Relaxed structures from a DFT study of the reaction O-H* + W(NtBu)2(NMe2)2 → O-W(NtBu)2(NMe2)* + HNMe2 (first ligand exchange) on amorphous InGaZnO4 with 6.9 OH per nm²

They can include metastable forms, forms that only their symmetry keeps from distorting, and reference structures, such as a clean host or a free molecule. Many lattices were held, and may come from another functional. Learned potentials proposed many of the starting structures, and made any amorphous part.

A slab (12 Ga, 14 H, 12 In, 55 O and 12 Zn atoms), relaxed in r2SCAN+rVV10 with the first 49 atoms held:
105
Lattice="10.829 0 0 0.3179 10.7511 0 0 0 32.5" pbc="T T F"
H 6.159 1.301 6.038
H 9.985 6.903 6
O 6.706 1.677 6.732
H 1.831 8.44 6.737
O 10.09 6.826 6.95
O 8.868 9.608 7.05
H 6.772 5.285 7.134
O 2.513 8.651 7.381
H 3.297 10.146 7.561
Zn 3.717 7.121 7.902
Zn 6.086 3.032 8.03
O 6.423 4.947 7.963
O 2.601 5.678 8.016
In 7.698 0.346 8.124
Zn 0.766 6.134 8.088
Ga 9.493 8.29 8.071
O 3.888 10.652 8.162
O 5.386 7.717 8.442
O 4.489 2.702 9.114
O 0.259 7.92 9.051
O 1.716 3.176 9.243
Zn 1.709 9.127 9.236
Ga 4.83 9.322 9.173
O 7.258 2.042 9.269
In 2.622 1.39 9.402
H 9.552 5.044 9.396
O 10.501 5.272 9.447
O 6.345 10.305 9.376
O 8.415 7.617 9.45
In 3.377 4.463 9.578
In 6.727 6.307 9.645
O 9.246 10.389 9.787
O 0.994 0.127 9.881
O 3.435 8.629 10.243
In 5.629 1.426 10.6
O 8.09 4.944 10.619
O 4.987 5.459 10.582
Ga 10.218 0.599 10.681
O 9.913 2.411 10.734
Zn 8.079 2.971 10.749
In 10.23 7.105 10.838
In 7.68 9.351 10.783
In 0.573 3.853 10.89
O 3.678 0.929 11.12
O 2.184 5.177 11.183
Zn 4.381 7.154 11.381
O 6.287 7.765 11.385
O 6.467 2.804 11.964
Zn 2.419 8.977 11.968
O 0.568 8.504 11.882
O 6.585 0.074 11.979
O 1.539 2.362 12.124
O 10.404 5.534 12.221
Zn 5.664 4.576 12.299
Ga 8.675 4.974 12.443
O 8.773 8.313 12.44
O 9.956 0.345 12.529
Ga 2.892 1.194 12.869
O 3.294 7.318 12.905
Ga 7.121 7.546 13.096
Ga 10.28 9.334 13.092
O 8.9 3.286 13.205
O 7.174 5.711 13.227
In 2.285 5.436 13.286
O 3.035 10.107 13.334
In 10.752 2.178 13.455
In 6.535 1.262 13.605
O 4.25 4.613 13.669
O 4.444 1.647 13.895
O 5.992 8.5 14.187
Zn 4.09 8.613 14.157
O 1.634 1.342 14.468
O 0.955 4.074 14.543
Ga 4.72 3.245 14.778
O 1.304 6.611 14.846
O 10.809 9.625 14.842
O 6.59 2.938 15.033
Ga 8.394 3.35 15.017
O 7.422 0.05 15.086
Zn 1.892 10.296 15.196
H 1.854 7.286 15.302
O 8.371 7.92 15.425
O 9.745 2.113 15.466
O 9.105 4.934 15.559
Ga 7.019 9.181 15.573
Zn 9.228 0.309 15.746
O 2.909 8.683 15.748
Ga 0.19 5.363 15.77
In 1.485 2.564 16.114
Zn 10.272 8.412 16.244
O 3.612 3.179 16.299
Ga 8.441 6.394 16.499
H 3.389 8.757 16.582
H 3.7 3.939 16.887
O 1.409 0.671 17.033
O 10.267 6.679 16.978
O 6.053 9.047 17.114
O 0.959 4.291 17.211
O 9.956 10.037 17.367
H 0.63 0.418 17.549
O 7.014 6.107 17.539
H 5.968 9.881 17.587
H 6.548 6.947 17.666
H 0.476 4.335 18.043
H 9.302 9.962 18.068

A slab (12 C, 12 Ga, 44 H, 12 In, 4 N, 55 O, 1 W and 12 Zn atoms), relaxed in r2SCAN+rVV10 with the first 49 atoms held:
152
Lattice="10.829 0 0 0.3179 10.7511 0 0 0 32.5" pbc="T T F"
H 6.159 1.301 6.038
H 9.985 6.903 6
O 6.706 1.677 6.732
H 1.832 8.44 6.737
O 10.09 6.826 6.95
O 8.868 9.608 7.05
H 6.772 5.285 7.134
O 2.513 8.651 7.381
H 3.297 10.146 7.561
Zn 3.717 7.121 7.902
Zn 6.086 3.032 8.03
O 6.423 4.947 7.963
O 2.601 5.678 8.016
In 7.698 0.346 8.124
Zn 0.766 6.134 8.088
Ga 9.493 8.29 8.071
O 3.888 10.652 8.162
O 5.386 7.717 8.442
O 4.489 2.702 9.114
O 0.259 7.92 9.051
O 1.716 3.176 9.243
Zn 1.709 9.127 9.236
Ga 4.83 9.322 9.173
O 7.258 2.042 9.269
In 2.622 1.39 9.402
H 9.552 5.044 9.396
O 10.501 5.272 9.447
O 6.345 10.305 9.376
O 8.415 7.617 9.45
In 3.377 4.463 9.578
In 6.727 6.307 9.645
O 9.246 10.39 9.787
O 0.994 0.127 9.881
O 3.435 8.628 10.243
In 5.629 1.426 10.6
O 8.09 4.944 10.619
O 4.987 5.459 10.582
Ga 10.218 0.599 10.681
O 9.913 2.411 10.734
Zn 8.079 2.971 10.749
In 10.23 7.105 10.838
In 7.68 9.351 10.783
In 0.573 3.853 10.89
O 3.678 0.929 11.12
O 2.184 5.177 11.183
Zn 4.381 7.154 11.381
O 6.286 7.765 11.385
O 6.467 2.804 11.964
Zn 2.419 8.978 11.968
O 0.558 8.54 11.828
O 6.582 0.073 11.997
O 1.517 2.364 12.225
O 10.422 5.543 12.216
Zn 5.675 4.577 12.29
Ga 8.696 4.981 12.436
O 9.956 0.336 12.534
O 8.76 8.293 12.472
Ga 2.911 1.225 12.881
O 3.302 7.336 12.9
Ga 7.098 7.528 13.061
Ga 10.279 9.321 13.101
O 8.905 3.302 13.201
O 7.182 5.702 13.215
In 2.298 5.428 13.286
O 3.083 10.13 13.295
In 6.586 1.306 13.609
In 10.715 2.113 13.559
O 4.267 4.641 13.657
O 4.456 1.684 13.911
O 6.045 8.422 14.243
Zn 4.13 8.586 14.163
O 1.588 1.279 14.625
O 0.955 4.093 14.566
Ga 4.757 3.291 14.78
O 10.919 9.375 14.786
O 1.422 6.595 14.865
O 6.618 3.006 15.032
Ga 8.414 3.508 15.01
Zn 1.867 10.148 14.959
O 7.402 0.106 15.129
H 1.897 7.328 15.308
O 9.128 5.141 15.45
O 9.665 2.208 15.508
Ga 6.862 9.315 15.655
Ga 0.218 5.47 15.769
O 2.968 8.733 15.758
In 1.535 2.68 16.139
O 8.218 8.188 16.124
O 3.675 3.271 16.32
Zn 8.702 0.786 16.406
Zn 10.19 8.638 16.389
H 3.608 9 16.443
Ga 8.504 6.445 16.661
H 3.721 4.092 16.826
O 5.433 9.611 16.773
H 5.318 10.558 16.91
O 10.324 6.795 16.993
O 1.02 4.451 17.212
H 0.03 0.051 17.385
O 10.294 10.322 17.441
O 1.275 1.115 17.465
O 7.187 5.633 17.586
H 8.007 3.407 17.705
H 6.15 1.907 17.829
H 0.583 4.549 18.064
H 6.672 6.265 18.099
H 9.634 2.866 18.2
N 8.149 1.359 18.27
H 1.556 1.203 18.381
C 8.562 2.763 18.402
H 6.368 0.247 18.467
C 6.707 1.281 18.544
H 1.952 9.08 18.554
H 6.594 8.127 18.775
H 0.395 8.289 18.881
C 1.188 8.892 19.327
H 8.355 3.143 19.411
W 9.329 0.025 19.545
H 8.786 6.733 19.467
H 6.476 1.642 19.557
N 8.611 9.368 19.772
C 6.484 8.246 19.857
N 0.671 10.128 19.891
H 5.879 9.144 20.009
H 1.663 8.287 20.116
H 2.29 0.185 20.166
H 5.943 7.391 20.274
C 8.627 7.071 20.494
C 7.857 8.398 20.522
C 1.351 0.01 20.724
N 9.231 1.117 20.926
H 8.079 6.292 21.033
H 9.607 7.202 20.962
H 0.991 0.966 21.101
H 9.636 3.777 21.109
H 7.269 2.936 21.426
H 1.94 10.124 21.583
H 0.157 2.945 21.902
C 9.926 3.196 21.988
C 7.686 8.855 21.972
H 7.18 9.822 22.009
C 9.073 1.924 22.103
H 6.969 1.425 22.304
C 7.599 2.316 22.264
H 8.664 8.959 22.448
H 7.097 8.125 22.537
H 9.795 3.827 22.873
H 10.559 0.791 23.214
H 7.46 2.886 23.188
C 9.521 1.114 23.327
H 8.896 0.227 23.444
H 9.441 1.721 24.234

A slab (12 C, 12 Ga, 44 H, 12 In, 4 N, 55 O, 1 W and 12 Zn atoms), relaxed in r2SCAN+rVV10 with the first 49 atoms held:
152
Lattice="10.829 0 0 0.3179 10.7511 0 0 0 32.5" pbc="T T F"
H 6.159 1.301 6.038
H 9.985 6.903 6
O 6.706 1.677 6.732
H 1.832 8.44 6.737
O 10.09 6.826 6.95
O 8.868 9.608 7.05
H 6.772 5.285 7.134
O 2.513 8.651 7.381
H 3.297 10.146 7.561
Zn 3.717 7.121 7.902
Zn 6.086 3.032 8.03
O 6.423 4.947 7.963
O 2.601 5.678 8.016
In 7.698 0.346 8.124
Zn 0.766 6.134 8.088
Ga 9.493 8.29 8.071
O 3.888 10.652 8.162
O 5.386 7.717 8.442
O 4.489 2.702 9.114
O 0.259 7.92 9.051
O 1.716 3.176 9.243
Zn 1.709 9.127 9.236
Ga 4.83 9.322 9.173
O 7.258 2.042 9.269
In 2.622 1.39 9.402
H 9.552 5.044 9.396
O 10.501 5.272 9.447
O 6.345 10.305 9.376
O 8.415 7.617 9.45
In 3.377 4.463 9.578
In 6.727 6.307 9.645
O 9.246 10.39 9.787
O 0.994 0.127 9.881
O 3.435 8.628 10.243
In 5.629 1.426 10.6
O 8.09 4.944 10.619
O 4.987 5.459 10.582
Ga 10.218 0.599 10.681
O 9.913 2.411 10.734
Zn 8.079 2.971 10.749
In 10.23 7.105 10.838
In 7.68 9.351 10.783
In 0.573 3.853 10.89
O 3.678 0.929 11.12
O 2.184 5.177 11.183
Zn 4.381 7.154 11.381
O 6.286 7.765 11.385
O 6.467 2.804 11.964
Zn 2.419 8.978 11.968
O 0.561 8.555 11.787
O 6.588 0.076 12
O 10.427 5.55 12.22
O 1.523 2.373 12.252
Zn 5.681 4.578 12.291
Ga 8.698 4.989 12.433
O 9.961 0.346 12.536
O 8.76 8.295 12.456
Ga 2.918 1.23 12.878
O 3.29 7.336 12.897
Ga 7.099 7.538 13.071
Ga 10.282 9.321 13.064
O 8.92 3.323 13.206
O 7.19 5.712 13.226
In 2.29 5.422 13.288
O 3.065 10.142 13.292
In 6.58 1.295 13.622
In 10.732 2.118 13.592
O 4.264 4.642 13.652
O 4.454 1.684 13.906
O 6.016 8.45 14.221
Zn 4.105 8.59 14.154
O 0.951 4.093 14.592
O 1.602 1.289 14.691
O 10.964 9.317 14.722
Ga 4.754 3.289 14.773
O 1.435 6.586 14.876
Zn 1.858 10.15 14.946
O 6.612 3.011 15.023
Ga 8.411 3.493 15.011
O 7.336 0.102 15.184
H 1.894 7.334 15.304
O 9.633 2.167 15.478
O 9.133 5.083 15.566
Ga 6.868 9.262 15.659
Ga 0.237 5.469 15.806
O 3.004 8.782 15.79
O 8.255 8.105 15.922
In 1.57 2.715 16.194
O 3.708 3.271 16.333
Zn 10.205 8.625 16.326
Zn 8.767 0.692 16.367
H 3.69 9.027 16.441
Ga 8.528 6.452 16.7
H 3.762 4.089 16.844
O 5.529 9.388 16.921
O 10.347 6.811 17.004
H 0.536 0.769 17.231
O 1.138 4.536 17.239
H 5.514 10.279 17.286
O 10.372 10.265 17.321
O 1.084 1.417 17.716
H 7.785 3.265 17.687
O 7.248 5.861 17.824
H 6.207 1.549 17.998
H 9.516 2.991 18.026
H 6.634 6.577 18.022
H 0.689 4.546 18.091
N 8.285 1.295 18.288
C 8.5 2.747 18.344
H 1.61 10.062 18.334
C 6.898 1.028 18.679
H 0.544 7.913 18.688
H 7.021 10.706 18.652
H 2.272 7.924 19.125
W 9.797 0.086 19.231
N 1.311 9.809 19.277
H 8.336 3.141 19.354
C 1.284 8.333 19.369
H 6.694 1.387 19.699
N 9.16 9.532 19.931
H 2.099 0.677 19.997
H 1.169 3.105 20.036
H 10.441 3.963 19.985
H 8.385 6.981 19.959
H 3.292 9.868 20.023
H 6.618 8.81 20.075
C 2.327 10.361 20.19
H 1.028 8.056 20.393
N 10.173 1.254 20.515
C 0.342 3.483 20.644
H 9.863 7.12 20.924
C 8.794 7.347 20.905
C 7.049 9.131 21.029
C 8.557 8.856 21.056
H 2.01 10.193 21.219
H 6.849 10.197 21.162
H 0.722 4.24 21.338
C 10.512 2.325 21.411
H 8.495 3.153 21.377
H 8.314 6.805 21.726
H 6.557 8.58 21.836
H 1.629 1.586 22.073
C 9.235 2.821 22.107
H 10.232 9.166 22.396
C 9.156 9.361 22.37
C 0.65 1.82 22.493
H 9.009 10.44 22.461
H 8.792 2.02 22.706
H 9.468 3.662 22.768
H 0.248 0.922 22.971
H 8.69 8.861 23.224
H 0.785 2.591 23.257

A slab (12 C, 12 Ga, 44 H, 12 In, 4 N, 55 O, 1 W and 12 Zn atoms), relaxed in r2SCAN+rVV10 with the first 49 atoms held:
152
Lattice="10.829 0 0 0.3179 10.7511 0 0 0 32.5" pbc="T T F"
H 6.159 1.301 6.038
H 9.985 6.903 6
O 6.706 1.677 6.732
H 1.831 8.44 6.737
O 10.09 6.826 6.95
O 8.868 9.608 7.05
H 6.772 5.285 7.134
O 2.513 8.651 7.381
H 3.297 10.146 7.561
Zn 3.717 7.121 7.902
Zn 6.086 3.032 8.03
O 6.423 4.947 7.963
O 2.601 5.678 8.016
In 7.698 0.346 8.124
Zn 0.766 6.134 8.088
Ga 9.493 8.29 8.071
O 3.888 10.652 8.162
O 5.386 7.717 8.442
O 4.489 2.702 9.114
O 0.259 7.92 9.051
O 1.716 3.176 9.243
Zn 1.709 9.127 9.236
Ga 4.83 9.322 9.173
O 7.258 2.042 9.269
In 2.622 1.39 9.402
H 9.552 5.044 9.396
O 10.501 5.272 9.447
O 6.345 10.305 9.376
O 8.415 7.617 9.45
In 3.377 4.463 9.578
In 6.727 6.307 9.645
O 9.246 10.389 9.787
O 0.994 0.127 9.881
O 3.435 8.629 10.243
In 5.629 1.426 10.6
O 8.09 4.944 10.619
O 4.987 5.459 10.582
Ga 10.218 0.599 10.681
O 9.913 2.411 10.734
Zn 8.079 2.971 10.749
In 10.23 7.105 10.838
In 7.68 9.351 10.783
In 0.573 3.853 10.89
O 3.678 0.929 11.12
O 2.184 5.177 11.183
Zn 4.381 7.154 11.381
O 6.287 7.765 11.385
O 6.467 2.804 11.964
Zn 2.419 8.977 11.968
O 0.566 8.509 11.879
O 6.582 0.069 11.977
O 1.532 2.36 12.134
O 10.401 5.542 12.222
Zn 5.657 4.563 12.29
Ga 8.67 4.984 12.441
O 9.965 0.356 12.533
O 8.767 8.319 12.458
Ga 2.9 1.197 12.871
O 3.313 7.312 12.921
Ga 7.111 7.547 13.093
Ga 10.283 9.346 13.09
O 8.917 3.324 13.231
O 7.164 5.713 13.231
In 2.281 5.425 13.279
O 3.03 10.108 13.333
In 10.767 2.19 13.495
In 6.556 1.253 13.605
O 4.205 4.511 13.59
O 4.461 1.599 13.905
O 6.013 8.496 14.225
Zn 4.101 8.631 14.153
O 1.671 1.368 14.489
O 0.972 4.074 14.555
Ga 4.709 3.21 14.779
O 1.298 6.603 14.841
O 10.83 9.62 14.838
O 6.592 2.932 15.012
Ga 8.389 3.358 15.036
O 7.469 0.019 15.059
Zn 1.905 10.326 15.208
H 1.842 7.3 15.272
O 9.717 2.097 15.444
H 4.243 5.964 15.519
O 8.393 7.871 15.522
Ga 7.077 9.171 15.592
O 9.084 4.922 15.681
O 2.898 8.698 15.735
Zn 9.258 0.295 15.774
Ga 0.21 5.337 15.793
H 5.904 5.44 15.832
In 1.663 2.6 16.139
Zn 10.333 8.393 16.232
O 3.704 3.24 16.341
C 5.062 6.004 16.25
H 5.361 7.053 16.339
H 3.328 8.735 16.598
Ga 8.529 6.394 16.655
H 3.98 4.051 16.934
O 1.499 0.694 17.048
O 10.362 6.676 17.022
H 7.301 1.609 17.202
O 0.923 4.239 17.237
H 2.709 6.317 17.247
O 6.214 9.085 17.211
O 10.036 10.012 17.372
N 4.619 5.44 17.519
H 0.715 0.472 17.571
H 6.126 9.942 17.64
H 9.509 2.761 17.711
O 7.23 6.51 17.933
H 6.842 7.41 17.896
H 0.297 4.134 17.963
C 3.496 6.251 18.009
H 9.381 9.93 18.071
C 7.134 1.484 18.277
H 3.815 7.279 18.25
H 6.054 1.541 18.443
H 7.486 0.491 18.581
N 7.286 3.87 18.727
C 9.339 2.587 18.777
H 3.058 5.808 18.902
H 9.804 1.631 19.045
H 3.597 1.802 18.966
C 7.837 2.579 19.085
W 5.904 4.956 19.091
H 9.818 3.379 19.366
H 2.092 3.83 19.394
C 3.765 1.769 20.047
N 4.705 4.013 19.962
H 8.39 6.454 20.018
H 4.722 1.279 20.237
H 2.974 1.161 20.497
C 2.343 3.777 20.456
N 6.353 6.261 20.51
C 7.654 2.317 20.584
C 3.747 3.184 20.64
H 6.594 2.297 20.836
C 7.691 6.749 20.798
H 8.106 1.362 20.87
H 2.289 4.785 20.876
H 7.699 7.848 20.873
H 1.6 3.152 20.962
H 8.126 3.116 21.164
H 4.433 6.277 21.373
C 5.456 6.57 21.609
H 8.046 6.354 21.763
H 5.464 7.651 21.811
C 4.08 3.131 22.137
H 5.086 2.738 22.3
H 5.761 6.06 22.537
H 4.026 4.128 22.578
H 3.367 2.483 22.655

A slab (12 C, 12 Ga, 44 H, 12 In, 4 N, 55 O, 1 W and 12 Zn atoms), relaxed in r2SCAN+rVV10 with the first 49 atoms held:
152
Lattice="10.829 0 0 0.3179 10.7511 0 0 0 32.5" pbc="T T F"
H 6.159 1.301 6.038
H 9.985 6.903 6
O 6.706 1.677 6.732
H 1.831 8.44 6.737
O 10.09 6.826 6.95
O 8.868 9.608 7.05
H 6.772 5.285 7.134
O 2.513 8.651 7.381
H 3.297 10.146 7.561
Zn 3.717 7.121 7.902
Zn 6.086 3.032 8.03
O 6.423 4.947 7.963
O 2.601 5.678 8.016
In 7.698 0.346 8.124
Zn 0.766 6.134 8.088
Ga 9.493 8.29 8.071
O 3.888 10.652 8.162
O 5.386 7.717 8.442
O 4.489 2.702 9.114
O 0.259 7.92 9.051
O 1.716 3.176 9.243
Zn 1.709 9.127 9.236
Ga 4.83 9.322 9.173
O 7.258 2.042 9.269
In 2.622 1.39 9.402
H 9.552 5.044 9.396
O 10.501 5.272 9.447
O 6.345 10.305 9.376
O 8.415 7.617 9.45
In 3.377 4.463 9.578
In 6.727 6.307 9.645
O 9.246 10.389 9.787
O 0.994 0.127 9.881
O 3.435 8.629 10.243
In 5.629 1.426 10.6
O 8.09 4.944 10.619
O 4.987 5.459 10.582
Ga 10.218 0.599 10.681
O 9.913 2.411 10.734
Zn 8.079 2.971 10.749
In 10.23 7.105 10.838
In 7.68 9.351 10.783
In 0.573 3.853 10.89
O 3.678 0.929 11.12
O 2.184 5.177 11.183
Zn 4.381 7.154 11.381
O 6.287 7.765 11.385
O 6.467 2.804 11.964
Zn 2.419 8.977 11.968
O 0.566 8.508 11.879
O 6.581 0.069 11.977
O 1.532 2.36 12.134
O 10.401 5.543 12.222
Zn 5.657 4.563 12.29
Ga 8.67 4.983 12.441
O 9.965 0.356 12.533
O 8.767 8.319 12.458
Ga 2.901 1.197 12.871
O 3.312 7.312 12.921
Ga 7.111 7.547 13.092
Ga 10.283 9.346 13.09
O 8.918 3.324 13.231
O 7.164 5.713 13.231
In 2.281 5.424 13.28
O 3.03 10.108 13.333
In 10.768 2.19 13.497
In 6.556 1.252 13.605
O 4.205 4.511 13.59
O 4.461 1.6 13.906
O 6.013 8.494 14.226
Zn 4.101 8.63 14.154
O 1.672 1.368 14.488
O 0.973 4.073 14.555
Ga 4.71 3.211 14.78
O 1.3 6.6 14.845
O 10.83 9.618 14.837
O 6.593 2.931 15.013
Ga 8.389 3.355 15.036
O 7.468 0.019 15.06
Zn 1.905 10.326 15.207
H 1.843 7.299 15.275
O 9.716 2.093 15.443
H 4.225 5.964 15.524
O 8.395 7.871 15.52
Ga 7.078 9.169 15.591
O 9.087 4.918 15.682
O 2.898 8.697 15.735
Zn 9.258 0.292 15.775
Ga 0.213 5.333 15.797
H 5.888 5.439 15.829
In 1.673 2.599 16.139
Zn 10.336 8.39 16.233
O 3.71 3.244 16.345
C 5.049 6.004 16.25
H 5.35 7.053 16.335
Ga 8.53 6.392 16.648
H 3.326 8.737 16.598
H 3.982 4.058 16.939
O 1.503 0.693 17.045
O 10.36 6.673 17.024
H 7.288 1.586 17.223
O 0.927 4.236 17.238
O 6.216 9.081 17.212
H 2.698 6.318 17.26
O 10.039 10.008 17.371
N 4.611 5.443 17.523
H 0.721 0.474 17.572
H 6.141 9.936 17.648
H 9.501 2.75 17.707
O 7.221 6.506 17.915
H 6.838 7.409 17.882
H 0.3 4.126 17.963
C 3.492 6.258 18.015
H 9.389 9.925 18.075
H 3.814 7.289 18.243
C 7.131 1.47 18.3
H 6.053 1.523 18.477
H 7.492 0.482 18.611
N 7.275 3.861 18.722
C 9.336 2.588 18.775
H 3.063 5.824 18.917
H 3.581 1.839 19.004
H 9.806 1.637 19.053
C 7.835 2.577 19.091
W 5.91 4.966 19.091
H 9.813 3.389 19.353
H 2.081 3.873 19.423
N 4.704 4.049 19.98
H 8.448 6.361 19.977
C 3.75 1.813 20.085
H 4.704 1.318 20.278
H 2.956 1.214 20.542
C 2.34 3.831 20.484
N 6.411 6.258 20.502
C 7.661 2.335 20.594
C 3.741 3.233 20.667
C 7.765 6.729 20.74
H 7.807 7.83 20.736
H 8.119 1.385 20.89
H 6.602 2.313 20.853
H 2.294 4.845 20.892
H 1.596 3.218 21.002
H 8.133 3.143 21.161
H 4.517 6.32 21.417
C 5.552 6.591 21.623
H 8.12 6.392 21.727
H 5.589 7.673 21.82
C 4.078 3.189 22.163
H 5.086 2.801 22.326
H 5.871 6.078 22.545
H 4.021 4.189 22.599
H 3.368 2.542 22.686

A slab (12 C, 12 Ga, 44 H, 12 In, 4 N, 55 O, 1 W and 12 Zn atoms), relaxed in r2SCAN+rVV10 with the first 49 atoms held:
152
Lattice="10.829 0 0 0.3179 10.7511 0 0 0 32.5" pbc="T T F"
H 6.159 1.301 6.038
H 9.985 6.903 6
O 6.706 1.677 6.732
H 1.831 8.44 6.737
O 10.09 6.826 6.95
O 8.868 9.608 7.05
H 6.772 5.285 7.134
O 2.513 8.651 7.381
H 3.297 10.146 7.561
Zn 3.717 7.121 7.902
Zn 6.086 3.032 8.03
O 6.423 4.947 7.963
O 2.601 5.678 8.016
In 7.698 0.346 8.124
Zn 0.766 6.134 8.088
Ga 9.493 8.29 8.071
O 3.888 10.652 8.162
O 5.386 7.717 8.442
O 4.489 2.702 9.114
O 0.259 7.92 9.051
O 1.716 3.176 9.243
Zn 1.709 9.127 9.236
Ga 4.83 9.322 9.173
O 7.258 2.042 9.269
In 2.622 1.39 9.402
H 9.552 5.044 9.396
O 10.501 5.272 9.447
O 6.345 10.305 9.376
O 8.415 7.617 9.45
In 3.377 4.463 9.578
In 6.727 6.307 9.645
O 9.246 10.389 9.787
O 0.994 0.127 9.881
O 3.435 8.629 10.243
In 5.629 1.426 10.6
O 8.09 4.944 10.619
O 4.987 5.459 10.582
Ga 10.218 0.599 10.681
O 9.913 2.411 10.734
Zn 8.079 2.971 10.749
In 10.23 7.105 10.838
In 7.68 9.351 10.783
In 0.573 3.853 10.89
O 3.678 0.929 11.12
O 2.184 5.177 11.183
Zn 4.381 7.154 11.381
O 6.287 7.765 11.385
O 6.467 2.804 11.964
Zn 2.419 8.977 11.968
O 0.554 8.516 11.885
O 6.583 0.072 11.982
O 1.542 2.361 12.136
O 10.404 5.531 12.213
Zn 5.664 4.572 12.297
Ga 8.679 4.97 12.443
O 9.955 0.348 12.532
O 8.754 8.307 12.486
Ga 2.899 1.186 12.878
O 3.307 7.319 12.903
Ga 7.088 7.525 13.067
Ga 10.273 9.339 13.111
O 8.905 3.295 13.226
O 7.176 5.699 13.226
In 2.299 5.431 13.279
O 3.065 10.104 13.321
In 10.756 2.177 13.471
In 6.558 1.274 13.604
O 4.263 4.615 13.671
O 4.458 1.647 13.908
O 6.004 8.415 14.233
Zn 4.08 8.601 14.196
O 1.631 1.319 14.482
O 0.971 4.056 14.545
Ga 4.738 3.249 14.782
O 1.287 6.607 14.776
O 10.754 9.614 14.873
O 6.61 2.947 15.043
Ga 8.414 3.39 15.044
O 7.436 0.018 15.052
H 1.802 7.352 15.189
Zn 1.873 10.29 15.224
O 9.742 2.128 15.483
O 9.122 4.991 15.575
Ga 6.964 9.204 15.609
Ga 0.225 5.374 15.747
O 2.786 8.645 15.674
Zn 9.212 0.322 15.768
O 8.283 7.989 15.919
In 1.503 2.556 16.126
O 3.625 3.208 16.299
Zn 10.267 8.467 16.37
H 3.727 6.334 16.58
H 3.187 8.548 16.591
Ga 8.549 6.346 16.735
H 3.659 4.014 16.832
H 5.336 10.432 16.829
H 5.328 7.035 16.851
O 5.637 9.509 16.855
O 10.391 6.689 17.009
O 1.414 0.676 17.066
O 0.999 4.301 17.198
C 4.408 6.733 17.353
O 10.013 10.137 17.431
H 0.604 0.437 17.546
H 6.03 1.944 17.843
H 1.918 6.894 17.818
H 0.544 4.375 18.043
O 7.38 5.765 17.957
H 4.662 5.913 18.047
N 3.781 7.857 18.038
H 6.821 0.374 18.093
H 9.338 10.042 18.112
H 6.949 6.53 18.37
C 6.121 1.088 18.531
C 2.49 7.441 18.578
H 3.842 2.315 18.706
N 4.826 0.462 18.773
H 1.903 8.312 18.869
W 4.943 9.218 19.067
C 3.915 1.431 19.356
H 8.974 7.423 19.37
H 2.915 1.009 19.459
H 6.561 1.466 19.469
H 2.594 6.781 19.456
N 6.523 8.518 19.533
H 9.165 9.107 19.923
C 8.829 8.105 20.211
H 4.266 1.775 20.343
H 7.119 5.991 20.431
N 3.932 9.297 20.496
C 7.364 8.143 20.661
H 1.48 10.273 20.659
H 1.298 8.529 20.919
H 9.47 7.77 21.033
C 6.945 6.764 21.184
H 5.883 6.771 21.438
C 1.66 9.457 21.364
H 7.463 10.181 21.394
C 3.155 9.36 21.704
C 7.221 9.184 21.774
H 3.183 7.204 21.949
H 2.972 0.762 21.974
H 7.518 6.505 22.08
H 6.195 9.201 22.142
H 1.082 9.649 22.273
C 3.405 8.097 22.538
C 3.563 10.602 22.51
H 7.892 8.953 22.608
H 4.64 10.618 22.687
H 4.445 8.044 22.867
H 2.763 8.097 23.424
H 3.049 10.601 23.475
